Simulation summary

formula & space group & system & theory & result \\
\hline
WTiCS & P$\bar{6}$m2 & W-site Ta (TaW), substitution level 1/8 & PBEsol & lattice constant a 3.175 angstrom; c-axis lattice parameter 11.35 angstrom; average distance from the impurity site to the 3 nearest atoms 2.177 angstrom; per-atom volume change ΔV/V$_0$ 0.375 % \\
Ge$_{15}$Si & Pm & Ge-site P (PGe) (site 7 of 15), 6.67% P substitution & PBE & lattice constant a 7.021 angstrom; cell parameter along the b axis 4.086 angstrom; c-axis lattice parameter 13.17 angstrom; average distance from the impurity site to the 4 nearest atoms 2.455 angstrom; per-atom volume change ΔV/V$_0$ -0.456 % \\